{"formula": "NaCuTe", "sg": "P4/nmm, no. 129", "xc": "HSE06", "computed minimum direct band gap [eV]": 1.74, "computed E_gap with SO coupling [eV]": 1.52}
{"formula": "NdSmTe3", "sg": "Pnma, no. 62", "xc": "HSE06", "remark": "4f levels left out", "computed minimum direct band gap [eV]": 0.41}